Crystal & Space group & Case & Method & Remark & Result \\
\hline
YF$_{3}$ (yttrium fluoride) & P6$_{3}$/m & V$_{F}$ & DD-RSH-CAM & further charges may be stable & charge-state transition level (0/+) referenced to the VBM 10.26 eV; charge-state transition level (0/+) under the CBM 4.03 eV; charge-state transition level (-/0) referenced to the VBM 11.31 eV; charge-state transition level (-/0) under the CBM 2.98 eV \\
sodium palladium oxide Na$_{2}$PdO$_{2}$ & Immm & N$_{O}$, at the allowed chemical potentials that minimize its formation energy & r2SCAN with HSE06 band edges & - & defect formation energy ΔH$_{D}$,q (q = +1, E$_{F}$ = E$_{V}$) 1.75 eV; defect formation energy ΔH$_{D}$,q (q = 0, E$_{F}$ = E$_{V}$) 2.30 eV; defect formation energy ΔH$_{D}$,q (q = -1, E$_{F}$ = E$_{V}$) 4.38 eV \\